Simulation summary

| formula | symmetry | system | method | remark | result |
|---|---|---|---|---|---|
| Ti7C3N4 | R-3m | Zr_Ti (site 2 of 4), 4.76% Zr | HSE03 | - | density of states within about 0.4 eV of the Fermi level 0.266 states/eV per atom |
| HfNb11 intermetallic | Cmmm | (010) surface plane, 20.9 Å film | PET-MAD-S 1.6 (machine-learned potential) | - | surface energy 2.20 J/m2 |
| Pd2ZnIn | P4/mmm | Mg substituting for In, 1 in 8 | r²SCAN+D3(BJ) | doubtful: it includes the strain energy of another functional's geometry | substitution energy -0.65 eV |
| L12 MnPt3 | - | Co_Mn, 11.1% Co | DFT (PBEsol) | - | lattice constant a 3.870 Å; mean distance from the doped site to its 12 nearest neighbours 2.721 Å; change in volume per atom -0.219 % |
| BaIrCu intermetallic | C2/m | (100) surface plane, 15.9 Å film | r²SCAN+SOC | doubtful: it includes the strain energy of another functional's geometry | surface energy 0.61 J/m2 |
| NbCo4Cu | F-43m | neutral Co-on-Nb antisite, 24-atom cell | HSE06 hybrid DFT | - | density of states within about 0.4 eV of the Fermi level 0.446 states/eV per atom; spin polarisation near the Fermi level -24.51 %; net spin moment of the cell 29.8 μB; largest spin moment on one atom 2.307 μB |
| yttrium scandium arsenide (YScAs) | P4/nmm | (100) surface plane, 8.1 Å film | HSE06 hybrid DFT | - | work function 3.38 eV |
| Ta2Nb2Mn intermetallic | I4/mmm | - | HSE06 hybrid DFT | - | calculated band gap 0.00 eV |
| Ti8C3N2 | C2/m | neutral V_C (site 1 of 2), 26-atom cell | r²SCAN+rVV10 | - | density of states within about 0.4 eV of the Fermi level 0.590 states/eV per atom |
| strontium rhodium germanide (SrRhGe3) | I4mm | neutral V_Sr, 25-atom cell, from the pure elements | HSE06 hybrid DFT | doubtful: it includes the strain energy of another functional's geometry | formation energy 3.89 eV |
| LaYAgCu intermetallic | - | (110) film, about 8 Å thick, with Cd for the outermost Ag | DFT-LDA | - | work function 3.55 eV |
| Rh2InSn | I4/mmm | (100) surface, 6.5 Å film | MACE-MPA-0 (machine-learned potential) | doubtful | surface energy 0.71 J/m2 |
| Be2Ge2P3As | C2 | - | rev-vdW-DF2 | - | calculated widest gap near the Fermi level 0.792 eV; calculated gap between filled and empty levels 0.792 eV |
| Ca3Co4Ga2 intermetallic | C2/m | (010) surface plane, 8.2 Å film | DFT (PBEsol) | - | calculated band gap 0.00 eV |
| Sc2Co3Al intermetallic | P63/mmc | - | MACE-MPA-0 (machine-learned potential) | - | formation energy -0.45 eV/atom |
| RuIr intermetallic | Cm | Au_Ru (site 5 of 5), 1 in 15 | DFT (PBEsol) | - | substitution energy 1.45 eV |
| m-GaTe | - | sheet, 2 layers | r²SCAN+D3(BJ) | - | cleavage energy 0.27 J/m2 |
| Zr4NbGa3 intermetallic | I4/mcm | (101) surface plane, 11.7 Å film | vdW-DF3-opt1 | - | density of states within about 0.2 eV of the Fermi level 1.111 states/eV per atom |
| Ag3Sn intermetallic | I4/mmm | (100) surface plane, 6.3 Å film | r2SCAN meta-GGA | - | mean distance to the nearest neighbour 2.894 Å; distance between the film's outermost nuclei 4.599 Å; shortest distance between two atoms 2.862 Å |
| TaNb2WS8 | P-6m2 | neutral Ta vacancy, 48-atom cell | r²SCAN+D3(BJ) | - | mean outward shift of the defect site's first shell of neighbours 0.051 Å; largest shift of a host atom 0.070 Å |
| cesium rubidium yttrium iodide (CsRb2YI6) | R3 | Te_I (site 1 of 2), 1 in 18 | r2SCAN meta-GGA | - | substitution energy 2.28 eV |
| Al2CoCu2 intermetallic | Fmmm | - | TM | - | density of states within about 0.4 eV of the Fermi level 0.304 states/eV per atom; spin polarisation near the Fermi level 19.96 %; largest spin moment on one atom 0.638 μB |
| Pt6AlGa intermetallic | I-42m | - | HSE06 hybrid DFT | - | density of states within about 0.4 eV of the Fermi level 0.383 states/eV per atom |
| zinc telluride (ZnTe) | P6422 | Co_Zn, 1 in 12 | r²SCAN+rVV10 | - | substitution energy 1.16 eV |
| Zr3Ir2RhAl3 | P31m | neutral C interstitial, 27-atom cell, from the pure elements | PET-OMAD-S (machine-learned potential) | - | formation energy 1.20 eV |
| Y2PtZn5 intermetallic | P21/m | - | DFT (PBEsol) | - | density of states within about 0.4 eV of the Fermi level 0.488 states/eV per atom |
| rhombohedral InSe | - | Ni_In (site 2 of 2), 1 in 14 | r2SCAN meta-GGA | doubtful: it includes the strain energy of another functional's geometry | substitution energy 2.10 eV |
| MnRh6Ga intermetallic | Pmmm | Si_Ga, 1 in 4 | mBEEF | doubtful: it includes the strain energy of another functional's geometry | substitution energy -0.22 eV |
| InGa4Al | C2/m | - | DFT (PBEsol) | - | calculated band gap 0.00 eV |
| La8As4Sb3P | I4/mmm | - | r2SCAN meta-GGA | - | density 5.936 g/cm³; mean distance to the nearest neighbour 3.130 Å; lattice constant a 8.941 Å; lattice constant c 12.65 Å; mean distance from Sb to its 6 nearest neighbours 3.190 Å; mean distance from P to its 6 nearest neighbours 3.078 Å |
| magnesium manganese selenide (Mg2MnSe3) | Imm2 | - | r2SCAN meta-GGA | not the ground state; doubtful | hole mass (harmonic mean over directions) 0.543 m_e |
| VWMoMn intermetallic | F-43m | neutral W_Mn, 32-atom cell | SOGGA | doubtful: the moment doesn't fit the electron count, so bands are partly filled on this k-mesh | net spin moment of the cell 0.556 μB; largest spin moment on one atom 0.133 μB |